According to LAK, SnMgBr6 (R-3) has a calculated E_gap of 1.94 eV.
According to r²SCAN, the (100) face of CrMo8W2 (C2/m) (film thickness 7.6 Å) has a mean distance to the closest neighbouring atom of 2.613 Å, a slab thickness between the outermost nuclei of 6.571 Å and a closest atom–atom distance of 2.573 Å.
According to HSE, Cs3K3Te2SSe3 (R3) has a volume per atom of 43.2 Å3/atom.
According to HSE, Pd_Pt[0] in Cu6PdPt (P4/mmm) (cell size N_atoms = 32) has an average DOS within approximately ±0.4 eV of the Fermi level of 0.241 states/eV per atom.
According to LAK, a freestanding sheet of ordered W0.5Mo0.5S1.5Se0.5 (P2/m) (N = 2 layers) has an ionization potential of 5.82 eV.
At the PET-MAD-S 1.6 (machine-learned potential) level, the (11-20) surface of SrCu (R-3m) (6.4 Å film) shows a γ_surf of 0.69 J/m².
According to r²SCAN, FeYF6 (Fm-3m) has a maximum local spin moment of 4.208 μ_B.
According to r²SCAN, the (010) surface of SnSiO4 (Cmmm) (9.7 Å film) has a γ_surf of 1.53 J/m².
According to r²SCAN, MgCd2Sc6In3 (C2/m) (remark: doubtful: the cell and its end members may not have kept one structure) has a ΔE_mix vs. P4/mmm MgSc2In and P4/mmm CdSc2In of 0.545 meV atom⁻¹.
According to r²SCAN, the (10-10) face of Pd6Ge2As (P-62m) (film thickness 11.9 Å) has an electron work function of 4.67 eV.
At the HLE17 level, the (010) face of strontium metatantalate (C2/m) (film thickness 7.7 Å) shows an electron affinity (EA) of 3.90 eV.
According to r²SCAN, PdSrP (P213) has a ΔEf of -1.11 eV per atom.